{"formula": "HCOOH* dissociation to HCOO* and H* on the Rh(111) surface at a Cp precoverage of 1.9 nm⁻²", "case": "surface cell area 1.57 nm²", "xc": "harmonic transition-state theory on rev-vdW-DF2", "remark": "this method missed its lab check on clean surfaces' barriers; any barrier to entering the layer is left out", "log10(reaction probability per collision from the gas) at 300 °C, site blocking by the layer ignored": 0.0}
{"formula": "reaction HI* → H* + I* on Al/Ni-terminated NiAl(110) precovered with 10.7 O per nm²", "case": "surface cell area 0.94 nm²", "xc": "harmonic transition-state theory on RPBE//rev-vdW-DF2", "remark": "the surface itself rearranges; any barrier to entering the layer is left out; the saddle is mainly another motion than the bond's breaking", "log10(reaction probability per collision from the gas) at 300 °C, site blocking by the layer ignored": -4.4}
{"formula": "the reaction HCOOH* → HCO* + OH* on Ir(111) precovered with 11.6 F per nm²", "case": "1.03 nm² cell", "xc": "harmonic transition-state theory on RPBE//rev-vdW-DF2", "remark": "any barrier to entering the layer is left out", "log10(reaction probability per collision from the gas) at 300 °C, site blocking by the layer ignored": -7.2}
{"formula": "HCOOH(ad) → CHOH(ad) + O(ad) on EtCp/Ru(0001) (EtCp precoverage 1.9 × 10¹⁴ cm⁻²)", "case": "surface cell area 1.59 nm²", "xc": "harmonic transition-state theory on RPBE//rev-vdW-DF2", "remark": "any barrier to entering the layer is left out", "log10(reaction probability per collision from the gas) at 300 °C, site blocking by the layer ignored": -16.2}
{"formula": "H2O(ads) → OH(ads) + H(ads) on Mo(110) at an O precoverage of 15.2 nm⁻²", "case": "surface cell area 1.12 nm²", "xc": "harmonic transition-state theory on optB88-vdW//rev-vdW-DF2", "remark": "the same calculation in rev-vdW-DF2 missed its lab check on clean surfaces' barriers; the barrier may be too high, as the path starts above the reactants' lowest state; the surface itself rearranges; the layer rearranges into a higher form than its reference, and a lower one may exist", "log10(reaction probability per collision from the gas) at 300 °C, site blocking by the layer ignored": -30.0}
{"formula": "reaction HCl* → Cl* + H* on Si-terminated C54-TiSi2(111) precovered with 7.3 Cl per nm²", "case": "surface cell area 1.36 nm²", "xc": "harmonic transition-state theory on optB88-vdW//rev-vdW-DF2", "remark": "the same calculation in rev-vdW-DF2 missed its lab check on clean surfaces' barriers; the layer has a lower arrangement that the search missed; the surface itself rearranges; counts from the reactant's rearranged layer; the top may be too high, as its layer is in a higher form than the reactant's; may include a further rebuilding of the surface", "log10(reaction probability per collision from the gas) at 300 °C, site blocking by the layer ignored": -2.7}
{"formula": "*AlH(CH3)2 decomposition to *AlH(CH3) + *CH3 over the Al-terminated (100) facet of RuAl already covered by 22.3 Ru adatoms per nm²", "case": "surface cell area 1.07 nm²", "xc": "harmonic transition-state theory on RPBE//rev-vdW-DF2", "remark": "the barrier may be far too high, as the path may not begin at the reactant's lowest pose; the program warned about an electronic state; the layer is metastable; may be too fast, as any rise to the separated fragments isn't counted; further bonds break past the saddle", "log10 of the reaction probability per gas-surface collision at 300 °C": 0.0}
{"formula": "SiHCl3* dissociation into SiCl3* and H* on the Si-terminated (112) surface of tetragonal MoSi2 with 12.1 preadsorbed O atoms per nm²", "case": "surface cell area 1.24 nm²", "xc": "harmonic transition-state theory on rev-vdW-DF2", "remark": "this method missed its lab check on clean surfaces' barriers; the layer has a lower arrangement that the search missed; the surface itself rearranges; may include a further rebuilding of the surface; only an estimate, as no saddle converged", "log10(reaction probability per collision from the gas) at 300 °C, site blocking by the layer ignored": -8.1}
{"formula": "the reaction Al(CH3CH(CH2)CH3)3* → Al(CH3CH(CH2)CH3)2* + CH3CH(CH2)CH3* on Al-terminated θ-CuAl2(001) precovered with 1.1 acac per nm²", "case": "1.83 nm² cell, acac: acetylacetonate", "xc": "harmonic transition-state theory on optB88-vdW//rev-vdW-DF2", "remark": "the same calculation in rev-vdW-DF2 missed its lab check on clean surfaces' barriers; the barrier may be too high, as the path starts above the reactants' lowest state; the layer rearranges into a higher form than its reference, and a lower one may exist; may be too fast, as any rise to the separated fragments isn't counted", "log10(reaction probability per collision from the gas) at 300 °C, site blocking by the layer ignored": 0.0}
{"formula": "reaction Co(iPr-amd)2* → Co(CH3CH(CH3)NC(CH2)NCH(CH3)CH3)(iPr-amd)* + H* on Si-terminated CoSi2(111) precovered with 5.4 Cl per nm²", "case": "1.49 nm² cell, iPr-amd: N,N'-diisopropylacetamidinate", "xc": "harmonic transition-state theory on RPBE//rev-vdW-DF2", "remark": "may be too fast, as any rise to the separated fragments isn't counted; may be bound too weakly, as this method favours another spin", "log10(reaction probability per collision from the gas) at 300 °C, site blocking by the layer ignored": -20.7}